Simulation summary

The initial uptake of triethylaluminium after the inhibitor aniline (100 Pa; a full layer wherever it stays) on bare Ru(0001) as against amorphous SiO₂ with 4.1 × 10¹⁴ OH/cm² (precursor partial pressure 10 Pa) was studied in transition-state theory on optB88-vdW//r²SCAN+rVV10 (no better than guessing on published processes) (remark: r2SCAN+rVV10 missed its lab check on sticking probabilities; first steps on ideal surfaces, not a film's selectivity; one patch of a glass that a learned potential made; the slab has a lower form; this approach missed its lab check on selectivity; uptake on Ru(0001) is rough), where its log10[uptake rate on Ru(0001) / uptake rate on SiO₂] at 150 °C equals 0.0, its log10[uptake rate on Ru(0001) / uptake rate on SiO₂] at 250 °C equals -0.1 and its log10[uptake rate on Ru(0001) / uptake rate on SiO₂] at 350 °C equals -0.8.